DFT results

La3GaN (Pm-3m, No. 221) by r2SCAN+rVV10 => second-order elastic constant C11 148 GPa, second-order elastic constant C12 34.5 GPa, second-order elastic constant C44 39.6 GPa
HgIn6Te4 (P-1, No. 2) by r2SCAN+rVV10 => second-order elastic constant C45 2.5 GPa, second-order elastic constant C46 1.9 GPa, second-order elastic constant C56 -1.1 GPa
Ba2SrZn2Ga2 (R-3m, No. 166) by r2SCAN+rVV10 => second-order elastic constant C11 52.2 GPa, second-order elastic constant C12 5.1 GPa, second-order elastic constant C13 17.8 GPa, second-order elastic constant C33 15.4 GPa, second-order elastic constant C44 6.4 GPa, second-order elastic constant C14 1.2 GPa
GaSiTe3 (C2/m, No. 12) by r2SCAN+rVV10 (remark: elastically unstable) => second-order elastic constant C44 -17.8 GPa, second-order elastic constant C55 6.9 GPa, second-order elastic constant C66 5.6 GPa, second-order elastic constant C15 2.4 GPa, second-order elastic constant C25 -0.2 GPa, second-order elastic constant C35 -4.4 GPa
RhPt3Al2 (Pmc21, No. 26) by r2SCAN => second-order elastic constant C44 62.8 GPa, second-order elastic constant C55 85.2 GPa, second-order elastic constant C66 72.0 GPa
MgPt2 (C2/m, No. 12) by r2SCAN => second-order elastic constant C44 100 GPa, second-order elastic constant C55 63.7 GPa, second-order elastic constant C66 91.0 GPa, second-order elastic constant C15 25.4 GPa, second-order elastic constant C25 6.4 GPa, second-order elastic constant C35 -23.8 GPa
Ba2ReO5 (Pnma, No. 62) by r2SCAN => second-order elastic constant C11 144 GPa, second-order elastic constant C12 48.5 GPa, second-order elastic constant C13 51.8 GPa, second-order elastic constant C22 171 GPa, second-order elastic constant C23 56.0 GPa, second-order elastic constant C33 152 GPa
ordered Mg0.5Cd0.5Te0.5Se0.5 (I212121, No. 24) by r2SCAN+rVV10 => second-order elastic constant C11 57.4 GPa, second-order elastic constant C12 40.0 GPa, second-order elastic constant C13 39.9 GPa, second-order elastic constant C22 57.1 GPa, second-order elastic constant C23 39.9 GPa, second-order elastic constant C33 55.3 GPa